BEEF-vdW predicts that Pd₈Zn₂Se (palladium zinc selenide) (P4/mmm) has a density of states within about 0.4 eV of the Fermi level of 0.661 states/eV per atom.

HISS+SOC predicts that PoBiBr (P3m1) has a theoretical smallest direct gap of 0.321 eV.